Calculated properties

1. SiBrI adsorbed on the Si-terminated HfSi(210) surface (b < c < a): r²SCAN+rVV10//rev-vdW-DF2 (remark: the same calculation in rev-vdW-DF2 missed its lab check) formation energy relative to HBr(g), SiH4(g), HI(g) and H2(g) -3.11 eV
2. Ti(NH2)F4 adsorbed on the N/Ti-terminated TiN(100) surface: optB88-vdW//rev-vdW-DF2 (remark: the same calculation in rev-vdW-DF2 missed its lab check) energy of formation from Ti(s), HF(g), NH3(g) and H2(g) -10.13 eV
3. interstitial H near the interface of Al2O3 on 4H-SiC(0001), 1.2 Å into the amorphous Al2O3 from interface 1, the Si face, (0001), of 4H-SiC against Al2O3, bonded to 1 O at charge +1, bonded to 2 Al at charge -1, Fermi level at the VBM of 4H-SiC, against H2 molecules: HISS (remark: one site in one model; includes a wider rearrangement of the stack; its depth differs with its charge; not checked against measurements) formation energy, charge state -1 3.16 eV
4. CH3C(O)NCH on Ir(111): rev-vdW-DF2 (remark: this method missed its lab check) formation energy relative to CH4(g), NH3(g), H2O(g) and H2(g) 3.08 eV
5. cyclo[CH2CH2CH2CHCH2CH2CHCH] adsorbed on Si-terminated IrSi(011) (axes b < a < c): RPBE//rev-vdW-DF2 (remark: the same calculation in rev-vdW-DF2 missed its lab check) E_form using CH4 gas and H2 gas as references 8.41 eV
6. RhCp adsorbed on Rh(111) precovered with 7.9 CO per nm², slab cell with a surface area of 1.01 nm²: RPBE//rev-vdW-DF2 (remark: the same calculation in rev-vdW-DF2 missed its lab check on clean surfaces) formation energy relative to Rh(s), CH4(g) and H2(g) 6.66 eV, change in adsorption energy relative to the clean surface (positive = weaker binding) 0.44 eV
7. Ru monovacancy in a-Ru37Ta37N26, sample mean, one value per site: RPBE on r²SCAN geometries (remark: not checked against measurements; a learned potential made the glass; only 2 sites gave a value; sites were chosen for an easy hop of the host's atom) formation energy referenced to bulk Ru 0.95 eV
8. interstitial Cl in amorphous In-Ga oxide (In:Ga = 1:1), at a site where it rests at charge -1 as a chloride ion, with Cl bonded to In at 2.47 Å, In at 2.80 Å, Fermi level at the conduction band minimum, against ½Cl2: HSE (remark: a learned potential made the glass; not checked against measurements; one site in one model; includes a lasting rearrangement of the glass) formation energy of the defect in the -1 charge state -0.08 eV
9. CH3CH2CH2CH adsorbed on the silicon-terminated (021) face of the C49 polymorph of TiSi2 (a axis shortest, b axis longest): rev-vdW-DF2 (remark: this method missed its lab check) E_form using CH4 gas and H2 gas as references 2.39 eV
10. O-vacancy defect near the interface of an amorphous HfO2 film on amorphous In2O3, 4.2 Å deep in amorphous In2O3 measured from interface 2, site bonded to 4 In atoms, Fermi level at its own VBM, O2 molecules as reservoir: r²SCAN (remark: one site in one model; the defect moves or rebonds away from this site; not converged with the cell's size; a lower structure may be missing; not checked against measurements) formation energy, charge state +2 -1.82 eV
11. cyclo[CH(Si)CHCHCHCH]* on Si/Ti-terminated Ti5Si3(0001): r²SCAN+rVV10//rev-vdW-DF2 (remark: the same calculation in rev-vdW-DF2 missed its lab check; run without spin, with rev-vdW-DF2's change with spin added; the program warned about an electronic state; some starts fell apart, so it may be short-lived) reaction energy to form it from the gases SiH4, CH4 and H2 5.23 eV
12. O vacancy close to the SiO2/GaN interface for the two polar orientations of GaN, 4.4 Å into amorphous SiO2 from interface 1 (Ga face, (0001), of GaN), site bonded to 2 Si, EF at the GaN VBM, relative to O2 molecules: r²SCAN (remark: one site in one model; the defect moves or rebonds away from this site; not converged with the cell's size; not checked against measurements) formation energy, charge state +2 -0.44 eV
13. SiOC(CH3)(CHC(CH3)(O))/NiSi2(111) (Si-terminated): RPBE//rev-vdW-DF2 (remark: the same calculation in rev-vdW-DF2 missed its lab check) formation energy relative to CH4(g), H2O(g), SiH4(g) and H2(g) 5.99 eV
14. Al(CH3)Cl adsorbed on Ru(0001): rev-vdW-DF2 (remark: this method missed its lab check; some starts fell apart, so it may be short-lived) energy of formation from Al(s), CH4(g), HCl(g) and H2(g) -2.35 eV
15. one N atom replacing one O atom in amorphous In-Ga-Zn oxide (In:Ga:Zn atomic ratio 1:3:2), where the host O had bonds of 1.85 Å to Ga and 2.09 and 2.09 Å to In, Fermi level at the bottom of the conduction band, with respect to 1/2 N2 and 1/2 O2: HSE (remark: a learned potential made the glass; not checked against measurements, and a related check on crystals missed; a single hole may be bound too weakly; one site in one model) formation energy of the defect in the 0 charge state 4.74 eV
16. OH adsorbed on the Al/Sc-terminated Al3Sc(111) surface: r²SCAN+rVV10//rev-vdW-DF2 (remark: the same calculation in rev-vdW-DF2 missed its lab check) E_form using H2O gas and H2 gas as references -1.62 eV